Computed values

ScAl7N8 (Cm), vanadium (V, which isn't a vacancy) on Sc's site, an ordered alloy | DD-RSH-CAM | nearest-neighbor V-N distance (charge state +2): 1.80 Å | displacement of V from the lattice site in charge state +2: 0.05 Å | nearest-neighbor V-N distance (charge state +1): 1.86 Å | displacement of V from the lattice site in charge state +1: 0.02 Å | nearest-neighbor V-N distance (charge state 0): 1.96 Å | displacement of V from the lattice site in charge state 0: 0.01 Å
Al7 B1 N8 (#8), boron-site vanadium, ordered alloy | HSE06 | nearest-neighbor V-N distance (charge state -1): 2.10 Å | displacement of V from the lattice site in charge state -1: 0.23 Å
ordered Ga$_{0.125}$Al$_{0.875}$N (#8), aluminum-site vanadium, chemically ordered alloy, 4b site, 4 N neighbors, mean bond length 1.89 Å | r2SCAN | nearest-neighbor V-N distance (charge state +2): 1.82 Å | displacement of V from the lattice site in charge state +2: 0.02 Å | nearest-neighbor V-N distance (charge state +1): 1.90 Å | displacement of V from the lattice site in charge state +1: 0.04 Å | nearest-neighbor V-N distance (charge state 0): 1.97 Å | displacement of V from the lattice site in charge state 0: 0.05 Å